bare TiN(100) + 5.6 H/nm², recoil ejection of TiH from the surface, outward normal recoil of the entire TiH group, E = 8.847 eV (4 Ti-N + 1 Ti-H bonds to the substrate, Ti depth 2.19 Å from the topmost atom), 0.71 nm² lateral cell, 0 K, 1 trajectory
functional: r2SCAN molecular dynamics
mag. moment on the TiH (atomic spheres, 8.8 fs): 0.00 Bohr magnetons
mag. moment on the TiH (atomic spheres, 18.97 fs): 0.94 Bohr magnetons
mag. moment on the TiH (atomic spheres, 29.24 fs): 1.39 Bohr magnetons
mag. moment on the TiH (atomic spheres, 42.74 fs): 1.66 Bohr magnetons
mag. moment on the TiH (atomic spheres, 59.24 fs): 1.94 Bohr magnetons
mag. moment on the TiH (atomic spheres, 78.74 fs): 2.01 Bohr magnetons